First-principles data

crystal	space group	system	functional	remark	result
AgSbTe<sub>2</sub>	P4/mmm, No. 123	r2SCAN-relaxed structure	LAK + Boltzmann transport with a constant mean free path	not checked against measurements; without dispersion, so weakly bound layers or chains may lie too far apart; the lattice has imaginary phonons at 295 K in one or more functionals	transverse orbital magnetoresistance Δρ/ρ (averaged over three axes, with field times mean free path at 100 T nm) 6.6 %; transverse orbital magnetoresistance Δρ/ρ (averaged over three axes, with field times mean free path at 1000 T nm) 190 %; longitudinal orbital magnetoresistance Δρ/ρ (averaged over three axes, with field times mean free path at 100 T nm) 2.6 %; longitudinal orbital magnetoresistance Δρ/ρ (averaged over three axes, with field times mean free path at 1000 T nm) 41 %
C	Fd-3m	under a constant hydrostatic pressure of 4 GPa, in shear on (111) along [11-2], other stresses relaxed, stress and strain counted from the hydrostatic state	DFT-r2SCAN	-	strain enthalpy (at 1.4% shear strain) 1.8 meV/atom; strain enthalpy (at 3.5% shear strain) 11.1 meV/atom; strain enthalpy (at 7% shear strain) 43.6 meV/atom; strain enthalpy (at 10.5% shear strain) 95.7 meV/atom; strain enthalpy (at 14% shear strain) 165.5 meV/atom; strain enthalpy (at 17.5% shear strain) 250.9 meV/atom
dissociation of AlCl₂(NSi₂H₆) into AlCl(NSi₂H₆) and Cl in the gas phase	-	-	PBE0-D3(BJ)//ωB97X-D3(BJ)	not checked against measurements	bond dissociation energy at 0 K 4.91 eV
amorphous Al<sub>2</sub>O<sub>3</sub> film on amorphous Si<sub>3</sub>N<sub>4</sub>	-	Si atom (bonded to 4 N at 1.71 to 1.82 Å; 5.6 Å into the amorphous Si3N4 from the interface) in a stack	HSE06 ΔSCF	atoms' shifts narrowly missed their lab check; one small model of the interface; the frozen core made Si's shifts 12% too large in test molecules	core-level Si 2p binding-energy shift (relative to the mean line inside the amorphous Si3N4) 0.07 eV